With r2SCAN+rVV10//rev-vdW-DF2, we obtain for SiH2CH3 adsorbed on Si-terminated tetragonal MoSi2(112) (remark: the same calculation in rev-vdW-DF2 missed its lab check) a formation energy (against CH4(g), SiH4(g) and H2(g)) of -0.67 eV.
With hybrid DFT (HSE06), we obtain for an O vacancy near the interface of SiO2 on 4H-SiC(11-20) (2.2 Å into the amorphous SiO2 from interface 2, at a site bonded to 2 Si, Fermi level at the VBM of 4H-SiC, against O2 molecules) (remark: one site in one model; not checked against measurements) a formation energy (charge +1) of 7.13 eV and a formation energy (charge 0) of 5.72 eV.
Calculations on the CH3NHC/Co(0001) adsorption system with RPBE//rev-vdW-DF2 (remark: the same calculation in rev-vdW-DF2 missed its lab check) yield a formation energy (against CH4(g), NH3(g) and H2(g)) of 2.76 eV.
With RPBE//rev-vdW-DF2, we obtain for SiF2CH3 adsorbed on Ni-terminated δ-Ni2Si(100) (axes b < a < c) (remark: the same calculation in rev-vdW-DF2 missed its lab check) a formation energy (against CH4(g), SiH4(g), HF(g) and H2(g)) of -2.34 eV.
With rev-vdW-DF2, we obtain for NH2 on O/Ru(0001) at an O precoverage of 5.9 atoms/nm² (1.02 nm² surface supercell) (remark: this method missed its lab check on clean surfaces) a formation energy (against NH3(g) and H2(g)) of -0.51 eV and a change in adsorption energy from the clean surface (positive if weaker) of 0.23 eV.
With optB88-vdW//rev-vdW-DF2, we obtain for CCHCHC adspecies on the Si termination of NbSi2(10-12) (remark: the same calculation in rev-vdW-DF2 missed its lab check) a formation energy (against CH4(g) and H2(g)) of 4.21 eV.
With HSE06 (relaxed in HSE06), we obtain for interstitial chlorine in amorphous indium gallium zinc oxide (In:Ga:Zn = 2:2:1) (site with chloride when q = -1, Cl–In bond lengths 2.59 and 2.74 Å, n-type limit with E_F at the CBM, vs. 1/2 Cl2) (remark: a learned potential made the glass; not checked against measurements; one site in one model) a formation energy (charge -1) of -1.48 eV.
With HISS, we obtain for the O-site F dopant in a-InGaZnO4 (270 K/ps quench) (O site with initial bond lengths O–Zn 1.89, 1.95, 2.10 Å and O–In 2.17 Å, Fermi level at the CBM, chemical potentials from ½F2 and ½O2) (remark: a learned potential made the glass; not checked against measurements; one site in one model) a formation energy (charge +1) of -0.26 eV.
With r2SCAN+rVV10//rev-vdW-DF2, we obtain for SiBr adspecies on the Si termination of Mo3Si(110) (remark: the same calculation in rev-vdW-DF2 missed its lab check) a formation energy (against SiH4(g), HBr(g) and H2(g)) of -1.59 eV.
With rev-vdW-DF2, we obtain for Sc(C2H5)Br2 adsorbed on Al/Sc-terminated Al3Sc(111) (remark: this method missed its lab check) a formation energy (against Sc(s), HBr(g), CH4(g) and H2(g)) of -4.23 eV.
Calculations on the Ir(CH2CCH2)(CO)3/Ir(111) adsorption system with RPBE//rev-vdW-DF2 (remark: the same calculation in rev-vdW-DF2 missed its lab check; some starts fell apart, so it may be short-lived) yield a formation energy (against Ir(s), CH4(g), H2O(g) and H2(g)) of 8.32 eV.
Calculations on atomic B adsorbed on Si-terminated MnP-type RhSi(011) (axes b < a < c) with rev-vdW-DF2 (remark: this method missed its lab check) yield a formation energy (against BH3(g) and H2(g)) of 0.12 eV.
Calculations on an O vacancy near the interface of monoclinic HfO2(001) on amorphous SiO2 (6.2 Å into the amorphous SiO2 from interface 2, at a site bonded to 2 Si, Fermi level at the VBM of monoclinic HfO2, against O2 molecules) with DFT (r2SCAN) (remark: one site in one model; includes a wider rearrangement of the stack; not converged with the cell's size; not checked against measurements) yield a formation energy (charge +2) of 1.84 eV.
With HSE06 (relaxed in HSE06), we obtain for fluorine incorporated in place of oxygen in the amorphous In2O3 network (O site initially coordinated by four In (2.06, 2.13, 2.21, 2.44 Å), Fermi level at the CBM, chemical potentials from ½F2 and ½O2) (remark: a learned potential made the glass; not checked against measurements; one site in one model) a formation energy (charge +1) of -1.24 eV.
Calculations on SiClOC(CH3)(CHC(CH3)(O)) adsorbed on Si-terminated NiSi2(111) with optB88-vdW//rev-vdW-DF2 (remark: the same calculation in rev-vdW-DF2 missed its lab check) yield a formation energy (against CH4(g), H2O(g), SiH4(g), HCl(g) and H2(g)) of 2.17 eV.
Calculations on Ti(N(CH3)2)2CpN adsorbed on N/Ti-terminated TiN(100) with r2SCAN+rVV10//rev-vdW-DF2 (remark: the same calculation in rev-vdW-DF2 missed its lab check) yield a formation energy (against Ti(s), CH4(g), NH3(g) and H2(g)) of 6.59 eV.
Calculations on an interstitial O2 molecule in amorphous In-Ga-Zn oxide (In:Ga:Zn = 4:2:3) (at a site beside a void where it rests at charge -1 as a superoxide ion, with O bonded to Zn at 2.10 Å, Zn at 2.17 Å, and O bonded to Zn at 2.05 Å, Zn at 2.48 Å, Fermi level at the conduction band minimum, against O2 gas) with DFT (r2SCAN) (remark: a learned potential made the glass; not checked against measurements, and a related check on crystals missed; without dispersion; one site in one model; in a larger cell the conduction band may take its electrons) yield a formation energy (charge -2) of 0.32 eV.
With rev-vdW-DF2, we obtain for NiI adsorbed on the Ni/Si termination of NiSi(111) (remark: this method missed its lab check) a formation energy (against Ni(s), HI(g) and H2(g)) of -2.28 eV.
With DFT (r2SCAN), we obtain for O vacancy near the amorphous SiO2/amorphous InGaZnO4 interface (z = 5.6 Å into a-SiO2 (z = 0 at interface 1), bonding neighbors: 2 Si, E_F = 0 at the a-InGaZnO4 VBM, O2 molecules as chemical potential reference) (remark: one site in one model; not converged with the cell's size; not checked against measurements) a formation energy (charge +2) of 0.43 eV and a formation energy (charge +1) of 2.86 eV.
With RPBE//rev-vdW-DF2, we obtain for BH adsorbed on Mo(110) (remark: the same calculation in rev-vdW-DF2 missed its lab check) a formation energy (against BH3(g) and H2(g)) of -1.36 eV.
Calculations on cyclo[CH2CH2CHCHCH] adsorbed on Al-terminated γ-TiAl(110) with r2SCAN+rVV10//rev-vdW-DF2 (remark: the same calculation in rev-vdW-DF2 missed its lab check; the slab's lower magnetic state isn't used) yield a formation energy (against CH4(g) and H2(g)) of 5.45 eV.
With DFT (r2SCAN), we obtain for interstitial O near the interface of HfO2/SiO2 on Si(001) (1.4 Å into the amorphous SiO2 from interface 1, the upper (001) face of Si against SiO2, bonded to 2 Si at charge 0, Fermi level at the VBM of Si, against O2 molecules) (remark: one site in one model; the defect moves or rebonds away from this site; not converged with the cell's size; not checked against measurements) a formation energy (charge 0) of -4.58 eV.
With r2SCAN+rVV10//rev-vdW-DF2, we obtain for an atomic H adsorbate on the Al termination of RuAl(100) after preadsorption of CH3 to a surface density of 7.4 per nm² (1.07 nm² surface supercell) (remark: the same calculation in rev-vdW-DF2 missed its lab check on clean surfaces) a formation energy (against H2(g)) of -0.53 eV and a change in adsorption energy from the clean surface (positive if weaker) of -0.43 eV.
With RPBE//rev-vdW-DF2, we obtain for CHC(CH)OH adsorbed on Ni(111) (remark: the same calculation in rev-vdW-DF2 missed its lab check) a formation energy (against CH4(g), H2O(g) and H2(g)) of 4.85 eV.